{"compound": "hexagonal CuAl7", "space_group": "P-6m2, hexagonal", "method": "PBE", "electronic DOS in a window of about ±0.2 eV centered on the Fermi energy [states/eV per atom]": 0.432}
{"compound": "Ni2PdSn", "space_group": "Fm-3m", "system": "on the lattice of Ni2CuSn", "method": "PBEsol", "electronic DOS in a window of about ±0.2 eV centered on the Fermi energy [states/eV per atom]": 0.539, "average Fermi velocity [10⁵ m/s]": 6.133, "largest atomic spin magnetic moment [Bohr magnetons]": 0.000}
{"compound": "δ′-Ti2N", "space_group": "I41/amd", "system": "-2.4% biaxial strain in the (001) plane", "method": "PBEsol", "electronic DOS in a window of about ±0.2 eV centered on the Fermi energy [states/eV per atom]": 0.376, "total energy per atom referenced to zero strain [meV/atom]": 23.82, "average of the two in-plane principal stresses (tension taken as positive) [GPa]": -13.56}
{"compound": "hexagonal MoP", "system": "ε_[11-20] = +3.6%, uniaxial", "method": "PBE", "electronic DOS in a window of about ±0.2 eV centered on the Fermi energy [states/eV per atom]": 0.450, "average Fermi velocity [10⁵ m/s]": 5.531, "total energy per atom referenced to zero strain [meV/atom]": 14.76, "longitudinal stress in uniaxial tension (+) or compression (−) [GPa]": 8.810}